{"formula": "Ir2Si3", "sg": "P-3m1", "xc": "DFT (r2SCAN)", "intrinsic resistivity at 300 K [μΩ·cm]": 22.2}
{"formula": "TiMoNbIr", "sg": "F-43m", "case": "cell parameters taken from TiTaNbIr", "xc": "DFT (PBEsol)", "intrinsic resistivity at 300 K [μΩ·cm]": 40.9}
{"formula": "TiIrCuAl", "sg": "F-43m", "xc": "DFT (PBEsol)", "intrinsic resistivity at 300 K [μΩ·cm]": 71.6}
{"formula": "TiNbSiC", "sg": "P-6m2", "case": "on the lattice of TiNbGaC", "xc": "DFT (PBEsol)", "intrinsic resistivity at 300 K [μΩ·cm]": 25.4}